HSE06 on r2SCAN geometries predicts that an In atom (bonded to 6 O; 2.76 Å from the defect) at interstitial H (charge -1; as a hydroxyl; nearest metals In at 2.5 Å, Ga at 2.6 Å, Ga at 2.7 Å, In at 2.8 Å and Ga at 2.9 Å) in amorphous InGaZnO4 (remark: such values missed their lab check, which had only other elements; a learned potential made the glass; metals trap two of the electrons, and in HSE06 such forms are almost never as stable as charge +1) has a C_Q(¹¹⁵In) of -84 MHz.